compound & symmetry & functional & computed band gap [eV] \\
\hline
SrCaPdO3 & C2/m & HSE06 hybrid DFT & 2.16 \\